First-principles data

## reaction Co(Me-amd)2* → Co(CH3NC(CH3)NCH2)(Me-amd)* + H* on Co/Si-terminated CoSi(100) precovered with 3.8 I per nm², 1.56 nm² cell, Me-amd: N,N'-dimethylacetamidinate
optB88-vdW//rev-vdW-DF2 results
remark: the same calculation in rev-vdW-DF2 missed its lab check on clean surfaces' barriers; the barrier may be far too high, as the path may not begin at the reactant's lowest pose; the search may have missed a lower arrangement of the layer; the clean surface was searched harder than the layer; it binds differently on the clean surface
energy of the transition state less that on the clean surface, both relative to the gas: 1.29 eV

## the reaction SiHCl3* → SiHCl2* + Cl* on Si-terminated IrSi(011) (axes b < a < c) precovered with 7.6 Cl per nm², 1.57 nm² cell
rev-vdW-DF2 results
remark: this method missed its lab check on clean surfaces' barriers; the layer rearranges into a higher form than its reference, and a lower one may exist; the clean surface's value is doubtful
energy of the transition state less that on the clean surface, both relative to the gas: 1.76 eV

## Al(CH3)2Cl(a) → Al(CH3)2(a) + Cl(a) on Al-terminated Al3Ta(110) predosed to a coverage of 15.1 F atoms/nm², 1.4 nm² cell
rev-vdW-DF2 results
remark: this method missed its lab check on clean surfaces' barriers; the layer has a lower arrangement that the search missed; the surface itself rearranges; counts from the reactant's rearranged layer; the search may have missed a lower arrangement of the layer; may include a further rebuilding of the surface; it binds differently on the clean surface; the clean surface's value is doubtful
energy of the transition state less that on the clean surface, both relative to the gas: -0.84 eV

## Mo(CH2CHCHCH2)3* dissociation to Mo(CH2CHCHCH2)2(CH2CHCHCH)* + H* on H/Mo(110) with an initial coverage of 11.4 H atoms/nm², 1.75 nm² cell
optB88-vdW//rev-vdW-DF2 results
remark: the same calculation in rev-vdW-DF2 missed its lab check on clean surfaces' barriers; the barrier may be far too high, as the path may not begin at the reactant's lowest pose; the clean surface was searched harder than the layer
energy of the transition state less that on the clean surface, both relative to the gas: 4.25 eV

## RuOF4* dissociation to RuOF3* + F* on F/Ru(0001) with an initial coverage of 11.8 F atoms/nm², 1.02 nm² cell
r2SCAN+rVV10//rev-vdW-DF2 results
remark: the same calculation in rev-vdW-DF2 missed its lab check on clean surfaces' barriers; it binds differently on the clean surface
energy of the transition state less that on the clean surface, both relative to the gas: 5.09 eV

## cleavage reaction H2O2(a) → 2 OH(a) on the CO-covered Ir(111) facet (7.8 CO per square nanometre), 1.03 nm² cell
r2SCAN+rVV10//rev-vdW-DF2 results
remark: the same calculation in rev-vdW-DF2 missed its lab check on clean surfaces' barriers; the layer rearranges into a higher form than its reference, and a lower one may exist; it binds differently on the clean surface
energy of the transition state less that on the clean surface, both relative to the gas: 0.20 eV

## surface reaction HCOOH* → HCO* + OH* on Rh(211) precovered with 1.7 (Cp)/nm², 1.78 nm² cell
r2SCAN+rVV10//rev-vdW-DF2 results
remark: the same calculation in rev-vdW-DF2 missed its lab check on clean surfaces' barriers; the search may have missed a lower arrangement of the layer; the slab's lower magnetic state isn't used; the clean surface's cell may differ in width
energy of the transition state less that on the clean surface, both relative to the gas: -0.03 eV

## reaction RuCp2* → Ru(cyclo[CCHCHCHCH])(Cp)* + H* on Al-terminated RuAl(100) precovered with 16.1 H per nm², 1.61 nm² cell
optB88-vdW//rev-vdW-DF2 results
remark: the same calculation in rev-vdW-DF2 missed its lab check on clean surfaces' barriers; the barrier may be too high, as the path starts above the reactants' lowest state; the barrier may be too low, as DFT didn't follow the whole path; it binds differently on the clean surface
energy of the transition state less that on the clean surface, both relative to the gas: -1.31 eV

## MoF6* → MoF5* + F* over Si-terminated tetragonal MoSi2(112) in the presence of 3.2 N(CH3)2 per nm², 1.24 nm² cell
r2SCAN+rVV10//rev-vdW-DF2 results
remark: the same calculation in rev-vdW-DF2 missed its lab check on clean surfaces' barriers; the saddle is mainly another motion than the bond's breaking; the clean surface's value is doubtful; it binds differently on the clean surface
energy of the transition state less that on the clean surface, both relative to the gas: 0.09 eV

## the reaction SiH3CH3* → SiH2CH3* + H* on Si-terminated PtSi(011) (axes b < a < c) precovered with 7.6 F per nm², 1.58 nm² cell
rev-vdW-DF2 results
remark: this method missed its lab check on clean surfaces' barriers; the layer has a lower arrangement that the search missed; the saddle has no imaginary mode on a rigid slab; the surface itself rearranges; counts from the reactant's rearranged layer; the top may be too high, as its layer is in a higher form than the reactant's; may include a further rebuilding of the surface; it binds differently on the clean surface
energy of the transition state less that on the clean surface, both relative to the gas: 0.20 eV

## reaction Ni(CH2CHCH2)(Cp)* → Ni(Cp)* + CH2CHCH2* on Ni/Si-terminated NiSi(111) precovered with 4.3 I per nm², 1.16 nm² cell
RPBE//rev-vdW-DF2 results
remark: the layer rearranges into a higher form than its reference, and a lower one may exist; the clean surface was searched harder than the layer; it binds differently on the clean surface
energy of the transition state less that on the clean surface, both relative to the gas: 2.30 eV

## reaction Cu(hfac)(cod)* → Cu(cyclo[CH2CH2CHCHCH2CHCHCH])(hfac)* + H* on Al-terminated θ-CuAl2(001) precovered with 21.9 Cu per nm², 1.83 nm² cell, cod: 1,5-cyclooctadiene, hfac: hexafluoroacetylacetonate
RPBE//rev-vdW-DF2 results
remark: the barrier may be far too high, as the path may not begin at the reactant's lowest pose; counts from the reactant's rearranged layer; the top may be too high, as its layer is in a higher form than the reactant's; the layer is metastable; it binds differently on the clean surface
energy of the transition state less that on the clean surface, both relative to the gas: 0.93 eV

## elementary step SiH3CH3* → CH3* + SiH3* over the Si termination of Mo3Si(110) in the presence of preadsorbed chlorine (8.9 atoms/nm²), 1.35 nm² cell
rev-vdW-DF2 results
remark: this method missed its lab check on clean surfaces' barriers; the layer rearranges into a higher form than its reference, and a lower one may exist; it binds differently on the clean surface
energy of the transition state less that on the clean surface, both relative to the gas: 3.17 eV

## SiCl4(ad) → SiCl3(ad) + Cl(ad) on RuSi(110) (CsCl prototype, Ru/Si-terminated) with Ru precoverage 16.5 nm⁻², 0.97 nm² cell
optB88-vdW//rev-vdW-DF2 results
remark: the same calculation in rev-vdW-DF2 missed its lab check on clean surfaces' barriers; the program warned about an electronic state; the saddle is mainly another motion than the bond's breaking; it binds differently on the clean surface; DFT didn't follow the whole path; the clean surface's value is doubtful; further bonds break past the saddle
energy of the transition state less that on the clean surface, both relative to the gas: -0.87 eV

## the reaction H2* → 2 H* on Al/Rh-terminated RhAl(110) precovered with 8.9 CH3 per nm², 1.01 nm² cell
RPBE//rev-vdW-DF2 results
remark: getting through the layer probably has a higher barrier; it binds differently on the clean surface
energy of the transition state less that on the clean surface, both relative to the gas: 0.69 eV

## reaction Rh(Me-amd)(CO)* → Rh(Me-amd)* + CO* on Si-terminated MnP-type RhSi(011) (axes b < a < c) precovered with 15.2 Si per nm², 1.58 nm² cell, Me-amd: N,N'-dimethylacetamidinate
RPBE//rev-vdW-DF2 results
remark: the barrier may be far too high, as the path may not begin at the reactant's lowest pose; the surface itself rearranges
energy of the transition state less that on the clean surface, both relative to the gas: -1.07 eV

## Ta(CH3)3Cl2(a) → Ta(CH3)3Cl(a) + Cl(a) on Si-terminated TaSi2(10-12) predosed to a coverage of 13.8 H atoms/nm², 1.53 nm² cell
optB88-vdW//rev-vdW-DF2 results
remark: the same calculation in rev-vdW-DF2 missed its lab check on clean surfaces' barriers; the surface itself rearranges; it binds differently on the clean surface
energy of the transition state less that on the clean surface, both relative to the gas: 1.06 eV

## the reaction Si2Cl6* → SiCl2SiCl3* + Cl* on Si-terminated NiSi2(111) precovered with 15.6 Ni per nm², 1.15 nm² cell
rev-vdW-DF2 results
remark: this method missed its lab check on clean surfaces' barriers; the saddle is mainly another motion than the bond's breaking; it binds differently on the clean surface
energy of the transition state less that on the clean surface, both relative to the gas: -1.03 eV

## reaction Al(CH3)3* → Al(CH3)2* + CH3* on Al-terminated γ-TiAl(110) precovered with 8.8 Cl per nm², 1.37 nm² cell
rev-vdW-DF2 results
remark: this method missed its lab check on clean surfaces' barriers; the layer has a lower arrangement that the search missed; the surface itself rearranges; counts from the reactant's rearranged layer; the search may have missed a lower arrangement of the layer; may include a further rebuilding of the surface; the layer is metastable; it binds differently on the clean surface
energy of the transition state less that on the clean surface, both relative to the gas: 0.61 eV

## the reaction Ti(N(CH3)2)4* → Ti(CH3NCH2)(N(CH3)2)3* + H* on Si-terminated C54-TiSi2(111) precovered with 7.7 CH3 per nm², 1.82 nm² cell
rev-vdW-DF2 results
remark: this method missed its lab check on clean surfaces' barriers; the surface itself rearranges; it binds differently on the clean surface
energy of the transition state less that on the clean surface, both relative to the gas: 1.78 eV

## reaction Al(CH3)3* → Al(CH3)2* + CH3* on Al/Sc-terminated Al3Sc(111) precovered with 7.7 Br per nm², 1.16 nm² cell
RPBE//rev-vdW-DF2 results
remark: it binds differently on the clean surface
energy of the transition state less that on the clean surface, both relative to the gas: 2.93 eV

## reaction SiCl* + H* → HCl* + Si* on Ni-terminated δ-Ni2Si(100) (axes b < a < c) precovered with 15.3 Si per nm², 1.05 nm² cell
RPBE//rev-vdW-DF2 results
remark: the barrier may be too high, as the path starts above the reactants' lowest state; it binds differently on the clean surface
energy of the transition state less that on the clean surface, both relative to the gas: 0.89 eV